Simulation summary

Q: What does GGA-PBEsol give for Sr2Mo3WS12 (space group C2) (remark: doubtful: the cell and its end members may not have kept one structure)?
A: The alloy formation enthalpy from the C2/m parent compounds SrW2S6 and SrMo2S6 is -0.755 meV per atom.